First-principles data

We ran hybrid DFT (HSE06) on a (1-10)-oriented triclinic Cd(H2PO3)2·H2O surface (#2) (terminated by H (out of HO) over H, O (out of HO) and O, from the bulk band edges) and found that its electron affinity (EA) is 1.4 eV. We ran hybrid DFT (HSE06) on a (11-20)-oriented hexagonal ScAlCO surface (#186) (terminated by ScAlCO over ScAlCO, from the bulk band edges) and found that its electron affinity (EA) is 2.4 eV.